First-principles data

With DFT-r2SCAN, we obtain for the (001) facet of NbGdO4 [#13] (slab thickness = 10.6 Å) a conduction band minimum below the vacuum level of 3.43 eV.

With HSE12+SOC, we obtain for the (010) facet of ZnTlLiSe2 [#12] (slab thickness = 6.2 Å) a conduction band minimum below the vacuum level of 2.94 eV.